Calculated properties

hydrogenated amorphous silicon, with 10% H (modelled as H12Si108), reaction Si-Si + CH3OH → Si-OCH3 + H-Si of one molecule with one Si-Si bond, at one 2.38 Å bond picked as typical, with the attacked Si bonded to 4 Si, and the leaving Si to 4 Si at angles of 96°, 110° and 131° to the bond by transition-state theory on r2SCAN+rVV10 (remark: not checked against measurements; a learned potential made the glass; other bonds change too; some cells of the glass have a lower form; the highest of 2 saddles; no tunnelling or back reaction) => log10 of the rate per bond in s⁻¹ (in equilibrium with the gas at 1 bar, 400 °C) -16.8, log10 of the rate per bond in s⁻¹ (in equilibrium with the gas at 1 bar, 900 °C) -7.8
rhodium [Fm-3m], decohesion at a (111) layer of interstitial boron atoms, 4.0 B per nm² or 1 per 4 primitive cells of the plane, neutral cell, cut between atomic planes 2.19 Å apart, with B on the relaxed surface after cleaving by DFT (r2SCAN) (remark: r2SCAN probably overstates the clean faces' magnetism) => work function (of the face with B) 5.5 eV
magnesium oxide, Tc_Mg defect, charge +3, spin 1, about D4h symmetry, nucleus: O with 6 Mg at 2.04 to 2.14 Å, 4.67 Å from the atom with the most spin, mean of 8 alike by r2SCAN on HSE06 geometries => quadrupole coupling eQVzz/h of ¹⁷O -0.29 MHz, net spin on the atom (in its Voronoi cell) 0.001 electrons
gaseous TiH2F, name: fluorodihydridotitanium by binary-encounter-Bethe (BEB) theory on G0W0 levels//ωB97X-D3(BJ) (remark: not checked against measurements; an electronic state is unsure) => electron-impact ionization rate coefficient (Maxwellian electrons, kT = 2 eV) 1.6e-16 m³/s, electron-impact ionization rate coefficient (Maxwellian electrons, kT = 3 eV) 1.3e-15 m³/s, electron-impact ionization rate coefficient (Maxwellian electrons, kT = 5 eV) 8.3e-15 m³/s, electron-impact ionization rate coefficient (Maxwellian electrons, kT = 10 eV) 4.1e-14 m³/s